Computed values

Cs2TiF6 (space group Fm-3m), V substituting for Ti, 1 in 4 by HSE06 => calculated gap between filled and empty levels 3.372 eV, net spin moment of the cell 1 μB, largest spin moment on one atom 0.954 μB